DFT results

Si-site Ti near the boundary between SiO₂ and polar-face 4H-SiC (1.3 Å into the amorphous SiO2 from interface 2, the C face, (000-1), of 4H-SiC against SiO2, at a site bonded to 1 C + 3 O) was studied in r2SCAN (remark: one site in one model; one charge is only metastable; the same calculation in HSE06 missed its lab check), where its transition level above valence band of 4H-SiC (0/-1) equals 3.13 eV.